According to ωB97M(2)//PBE0-D3(BJ), the gas-phase reaction Ni(CO)3(CNMe) → Ni(CO)2(CNMe) + CO (CNMe: methyl isocyanide) (remark: this method missed its lab check) has a BDE_298 of 154.4 kJ/mol.
At the r2SCAN-D4//PBE0-D3(BJ) level, the gas-phase reaction MoCl3 → MoCl2 + Cl shows a BDE_298 of 393.8 kJ/mol.
At the CCSD(T)//PBE0-D3(BJ) level, the gas-phase reaction AlMeCl2(AsH3) → AlMeCl2 + AsH3 shows a BDE_298 of 44.4 kJ/mol.
According to r2SCAN-D4//PBE0-D3(BJ), the gas-phase reaction Be(OH)2 → Be(OH) + OH (remark: not checked against measurements) has a BDE_298 of 552.6 kJ/mol.
According to PBE0-D3(BJ), the gas-phase reaction GaCl2(dmp) → GaCl2 + dmp (dmp: 3-dimethylaminopropyl) (remark: not checked against measurements) has a BDE_298 of 393.2 kJ/mol and a molar reaction entropy Δ_rS_m at 298 K and 1 bar of 221 J/(mol K).
At the PBE0-D3(BJ) level, the gas-phase reaction SiI(NMe2)3 → Si(NMe2)3 + I shows a BDE_298 of 337.6 kJ/mol and a molar reaction entropy Δ_rS_m at 298 K and 1 bar of 148 J/(mol K).
According to CCSD(T)//PBE0-D3(BJ), the gas-phase reaction YMeCl2 → YCl2 + Me (remark: not checked against measurements) has a BDE_298 of 281.6 kJ/mol.
At the CCSD(T)//PBE0-D3(BJ) level, the gas-phase reaction WCl5(SMe) → WCl5 + SMe (remark: not checked against measurements; spin-orbit coupling is treated only roughly) shows a BDE_298 of 140.8 kJ/mol.
At the ωB97M(2)//PBE0-D3(BJ) level, the gas-phase reaction Ti(CH2SiMe3)(NMe2)3 → Ti(NMe2)3 + CH2SiMe3 shows a BDE_298 of 293.4 kJ/mol.
At the ωB97M-V//PBE0-D3(BJ) level, the gas-phase reaction Ti(NMe2)3(NEt2) → Ti(NMe2)3 + NEt2 (remark: not checked against measurements; unsure, as CCSD(T) disagrees) shows a BDE_298 of 312.2 kJ/mol, a ΔGr at 298 K and 1 bar of 256 kJ/mol, a ΔGr at 500 K and 1 bar of 217 kJ/mol and a ΔGr at 700 K and 1 bar of 177 kJ/mol.
According to ωB97M(2)//PBE0-D3(BJ), the gas-phase reaction MnCp(CO)2(PH3) → MnCp(CO)2 + PH3 (remark: this method missed its lab check; far from the other functionals; a ground state's spin is unsure) has a BDE_298 of 266.1 kJ/mol.
According to CCSD(T)//PBE0-D3(BJ), the gas-phase reaction MnCp(CO)2(OH2) → MnCp(CO)(OH2) + CO (remark: a ground state's spin is unsure; a large T1 diagnostic) has a BDE_298 of 180.2 kJ/mol.
According to r2SCAN-D4//PBE0-D3(BJ), the gas-phase reaction Al(nacnac)3 → Al(nacnac)2 + nacnac (nacnac: N,N'-dimethyl-2,4-pentanediiminato) (remark: not checked against measurements; the program warned about an electronic state) has a BDE_298 of 283.2 kJ/mol.
According to ωB97M-V//PBE0-D3(BJ), the gas-phase reaction Si(NMe2)3(O2CH) → Si(NMe2)3 + O2CH (remark: not checked against measurements) has a BDE_298 of 542.1 kJ/mol, a ΔGr at 298 K and 1 bar of 484 kJ/mol, a ΔGr at 500 K and 1 bar of 444 kJ/mol and a ΔGr at 700 K and 1 bar of 404 kJ/mol.
According to CCSD(T)//PBE0-D3(BJ), the gas-phase reaction GeCl3(dmae) → GeCl3 + dmae (dmae: 2-dimethylaminoethoxo) (remark: not checked against measurements) has a BDE_298 of 390.9 kJ/mol.
At the ωB97M(2)//PBE0-D3(BJ) level, the gas-phase reaction SiEt(NMe2)3 → SiEt(NMe2)2 + NMe2 (remark: not checked against measurements) shows a BDE_298 of 413.0 kJ/mol.
According to CCSD(T)//PBE0-D3(BJ), the gas-phase reaction Ta(iPr)F4 → TaF4 + iPr has a BDE_298 of 267.2 kJ/mol.
At the ωB97M-V//PBE0-D3(BJ) level, the gas-phase reaction Sr(dmae)2 → Sr(dmae) + dmae (dmae: 2-dimethylaminoethoxo) (remark: not checked against measurements) shows a BDE_298 of 436.9 kJ/mol, a ΔGr at 298 K and 1 bar of 377 kJ/mol, a ΔGr at 500 K and 1 bar of 333 kJ/mol and a ΔGr at 700 K and 1 bar of 289 kJ/mol.
According to r2SCAN-D4//PBE0-D3(BJ), the gas-phase reaction WOCl4(NCMe) → WOCl4 + MeCN (NCMe: acetonitrile) (remark: this method missed its lab check) has a BDE_298 of 60.0 kJ/mol.
At the r2SCAN-D4//PBE0-D3(BJ) level, the gas-phase reaction WCl(OH)5 → W(OH)5 + Cl shows a BDE_298 of 309.1 kJ/mol.
At the ωB97M(2)//PBE0-D3(BJ) level, the gas-phase reaction Ru(CO)4(CNMe) → Ru(CO)3(CNMe) + CO (CNMe: methyl isocyanide) (remark: this method missed its lab check) shows a BDE_298 of 137.4 kJ/mol.
According to ωB97M-V//PBE0-D3(BJ), the gas-phase reaction SiH2(PMe3) → SiH2 + PMe3 (remark: not checked against measurements) has a BDE_298 of 157.9 kJ/mol, a ΔGr at 298 K and 1 bar of 116 kJ/mol, a ΔGr at 500 K and 1 bar of 87 kJ/mol and a ΔGr at 700 K and 1 bar of 59 kJ/mol.
At the PBE0-D3(BJ) level, the gas-phase reaction TiCp2Br2 → TiCp2Br + Br shows a BDE_298 of 237.5 kJ/mol and a molar reaction entropy Δ_rS_m at 298 K and 1 bar of 149 J/(mol K).
At the r2SCAN-D4//PBE0-D3(BJ) level, the gas-phase reaction ZnCl2(NH3) → ZnCl2 + NH3 (remark: not checked against measurements) shows a BDE_298 of 86.9 kJ/mol.